{"formula": "the reaction MoO2(NH)Br2* → MoO2Br2* + NH* on Mo/N-terminated β-Mo2N(001)", "xc": "RPBE//rev-vdW-DF2", "transition-state energy relative to the adsorbed reactant [eV]": 1.26}